Calculations on the reaction AlH(CH3)2* → AlH(CH3)* + CH3* on Al/Sc-terminated Al3Sc(111) precovered with 10.3 Sc per nm² (1.16 nm² cell) with harmonic transition-state theory on rev-vdW-DF2 (remark: this method missed its lab check on clean surfaces' barriers; the program warned about an electronic state; it may split as it lands; further bonds break past the saddle) yield a log10(kf/s⁻¹) at 200 °C of 12.2, a log10(kf/s⁻¹) at 300 °C of 12.4 and a log10(kf/s⁻¹) at 400 °C of 12.6.